Simulation summary

- amorphous InGaZnO4 of low density (5.24 g/cm³), O atom (bonded to 1 In, 1 Ga and 2 Zn at 1.87 to 2.29 Å), defect-free, quenched sample 1: LAK on r2SCAN geometries (remark: such values missed their lab check; a learned potential made the glass) C_Q (e²qQ/h) of ¹⁷O 1.97 MHz
- a-InGaZnO (In:Ga:Zn = 4:2:3), Zn atom (neighbours O at 1.88, 1.96, 1.97 and 2.02 Å; nearest metal Zn at 2.98 Å; 2.59 Å from the defect) at interstitial H (charge +1; as a hydroxyl; nearest metals Zn at 2.4 Å, In at 2.5 Å, Zn at 2.6 Å, In at 2.7 Å and Ga at 3.0 Å): LAK on r2SCAN geometries (remark: such values missed their lab check; a learned potential made the glass) nuclear quadrupole coupling constant C_Q of ⁶⁷Zn -17.0 MHz, EFG asymmetry parameter η 0.46
- H-passivated 4H-SiC(0001) with one H atom per top-layer Si, (dimethylamino)trimethylsilane adsorbed, 0.98 nm² cell: r2SCAN+rVV10 (remark: on the hexagonally stacked one of this polytype's two terraces) shortest distance from the molecule's N to the surface's H 2.72 angstrom, total Bader charge of the adsorbed molecule -0.01 e
- hydroxylated monoclinic HfO2(-111), with 2.3 terminal OH and 2.3 bridging OH per nm², O atom (in H2HfO2; bonded to H and Hf, and to Hf of the surface) of the adsorbed product of the step O-H* + O-Hf(OH)3* → (O)2Hf(OH)2* + H2O (earlier: HfCl4 binds at O-H and loses Cl as HCl, then H2O replaces the grafted group's Cl with OH, releasing HCl (three times)), coverage 0.76 per nm²: r2SCAN on r2SCAN+rVV10 geometries (remark: the product may have lower forms) net Bader charge of the oxygen atom in the ground state -1.34 e, q_Bader(O) with the core hole (hole charge included) -0.83 e, Bader electrons gained by the adsorbate upon core-hole creation (overestimates the charge transfer) 0.27
- erbium-doped tetragonal ZrO₂ (space group P42/nmc) with Er on 6.25% of its cation sites and compensating vacancies on 1.56% of its O sites, clamped to the polar phase's (001) plane at -2% biaxial strain, in its own lowest orientation, one quasi-random Zr30Er2O63 cell: DFT-LDA (remark: not checked against measurements) ε∞ (mean) 5.52
- amorphous Al₂O₃ film on amorphous InGaZn₄O₇, Zn atom (bonded to 1 H at 1.69 Å and 3 O at 1.92 to 1.98 Å; bonded to the added H; 1.4 Å into the amorphous InGaZn4O7 from the interface) at an O vacancy with added 2 H (charge +2; 1.4 Å into the amorphous Al2O3 from the interface) in a stack: HSE06 ΔSCF (remark: atoms' shifts narrowly missed their lab check; one small model of the interface; includes a wider rearrangement of the stack) Zn 2p CLS vs. the same atom with the defect absent 0.50 eV
- gas-phase dissociative electron attachment e⁻ + Se(OH)(OiPr) → Se(OH)⁻ + OiPr: B2GP-PLYP-D3(BJ)//ωB97X-D3(BJ) (remark: not checked against measurements) thermochemical threshold at 0 K 0.82 eV
- a-InGaZnO (In:Ga:Zn = 5:1:3), In atom (bonded to 5 O; 3.83 Å from the defect) at an O vacancy (charge 0; the missing O was bonded to 3 In and 1 Zn; nearest metals Zn at 1.6 Å, In at 2.0 Å, In at 2.2 Å, In at 2.4 Å and In at 3.6 Å): LAK on r2SCAN geometries (remark: such values missed their lab check, which had only other elements; a learned potential made the glass; it may ionize in a larger cell) C_Q (e²qQ/h) of ¹¹⁵In 182 MHz
- AlPt₂ (No. 62), r2SCAN structure, axes b < a < c: DFT (r2SCAN) average Fermi velocity 5.65 ×10⁵ m/s
- La-doped 180° (100) domain wall (La on the Zr site) in the polar orthorhombic Pca2_1 phase of ZrO₂, with the tetragonal pattern reversed and the polar layers in register, charge -1, defect at (0, 0, 0) of the non-polar parent's cell, one defect per 51 Å² of wall, wall moving with oxygen crossing the cation plane: PBEsol on r2SCAN+rVV10 geometries (remark: not checked against measurements; uncorrected for its images' field, which can attract the wall) activation energy of the single wall step that crosses the defect, taken in the easier direction 0.023 eV, ΔE‡ of the domain-wall step through the defect, harder direction 0.238 eV, overall energy barrier for the domain wall to pass the defect, easier direction 0.424 eV, maximum cumulative energy rise as the domain wall passes the defect, harder direction 0.477 eV
- hydroxylated wurtzite ZnO(0001), with 5.6 bridging OH per nm², band of the symmetric Mo-O stretch of O bonded to Mo and Zn (mixed with the skeletal bend at Zn bonded to four O; one mode per cell) at the reacting site after the step O-H* + MoO2Cl2 → O-MoO2Cl* + HCl, 1.1 nm² cell: DFT (PBEsol) (remark: not checked against measurements; the slab has an unscreened polarization field; the product may have lower forms) surface-normal component of the infrared intensity per cell 40 km/mol
- Yb-doped wurtzite AlN with Yb on 16.7% of cation sites, stress-free, one quasi-random Al40Yb8N48 cell: r2SCAN+rVV10 average Bader charge per Al atom 2.49 e, average Bader charge per Yb atom 1.92 e, average Bader charge per N atom -2.40 e